DFT results

orthorhombic InAlRhIrFe₂Hf₂ in I2₁2₁2₁, no. 24 was studied in TPSS (remark: doubtful: it includes the strain energy of another functional's geometry), where its formation energy referenced to the P4̄m2 phases of Hf₂Fe₂IrRhAl₂ and Hf₂Fe₂IrRhIn₂ equals 3.458 meV atom⁻¹.